Formula & Space group & System & Functional & Result \\
\hline
GaSbTe3 & - & atomically thin sheet & RPBE & density of states within about 0.4 eV of the Fermi energy 0.296 states/eV per atom \\
InAl2N2P & P3m1 & C substitutional on N (CN) (next to 3 Al and 1 In), 12.5% C & DFT (r2SCAN) & density of states within about 0.4 eV of the Fermi energy 0.084 states/eV per atom \\
Y5Pb3 & P63/mcm & neutral H interstitial, 32-atom cell & DFT (PBEsol) & density of states within about 0.4 eV of the Fermi energy 0.657 states/eV per atom \\
lanthanum titanium trioxide & I4/mcm & - & DFT (PBE) & density of states within about 0.4 eV of the Fermi energy 0.476 states/eV per atom \\
Ti2CN & R-3m & neutral Ti vacancy (VTi) (next to 6 N), 32-atom cell & DFT (PBEsol) & density of states within about 0.4 eV of the Fermi energy 0.225 states/eV per atom \\
rocksalt lutetium monosulfide & Fm-3m & neutral Lu vacancy (VLu), 32-atom cell & DFT (PBE) & density of states within about 0.4 eV of the Fermi energy 0.374 states/eV per atom \\
La3Al11 & Immm & Zn substituting for Al (10-fold site), 4.55% Zn & DFT (r2SCAN) & density of states within about 0.4 eV of the Fermi energy 0.306 states/eV per atom \\
BeGeAs2 & R3m & - & r²SCAN+D3(BJ) & density of states within about 0.4 eV of the Fermi energy 0.048 states/eV per atom \\
W14TaMo & I-42m & - & PBE+SOC & density of states within about 0.4 eV of the Fermi energy 0.408 states/eV per atom \\
Ba2MgInGe2 & Pmm2 & Mn substitutional on Mg (MnMg), 1 in 4 & DFT (PBEsol) & density of states within about 0.4 eV of the Fermi energy 0.508 states/eV per atom; spin polarization around the Fermi energy -12.13 %; net spin magnetisation per cell 3.476 μB; largest local magnetic moment (spin contribution) 3.381 μB \\
molybdenum monocarbide & P6_3/mmc & In substitutional on Mo (InMo), 1 in 18 & optB86b-vdW & density of states within about 0.4 eV of the Fermi energy 0.381 states/eV per atom \\
Si2CGe & P-4m2 & neutral Ge on the Si site (GeSi), under -1% of biaxial strain in the (001) plane (on the ordered crystal's own axes), 32-atom cell & r²SCAN+rVV10 & density of states within about 0.4 eV of the Fermi energy 0.157 states/eV per atom \\